Q: What does DD-r2SCANH give for beta-KrF2 (space group P42/mnm) (at 1 GPa)?
A: The calculated VBM–CBM gap is 7.8 eV.

Task: estimate the r²SCAN result for Na2LiFeH6 (space group Fm-3m).
Answer: electronic DOS in a window of about ±0.2 eV centered on the Fermi energy 0.688 states/eV per atom, near-E$_{F}$ spin polarization -100 % and maximum site-projected spin moment 1.098 μ_B